Simulation summary

| crystal | symmetry | functional | formation energy from the elements [eV/atom] |
|---|---|---|---|
| ordered CdS₀.₈Se₀.₂ | Imm2, orthorhombic | PBEsol | -0.63 |
| SnZnBr₆ | R-3, rhombohedral | r²SCAN | -0.88 |